Computed values

According to r2SCAN+U, Mn2MoO6 [P312] has a net magnetic moment of 0.22 μB per atom.
At the PBE0 level, MgP2O6 [C2/c] shows a formation energy of -2.51 eV per atom.
According to DFT-r2SCAN, LuAsS [I4/mmm] has a volume of 19.7 Å³ per atom.
According to DFT-r2SCAN, Ti2Rh6B [P4/mmm] has a net magnetic moment of 0.00 μB per atom.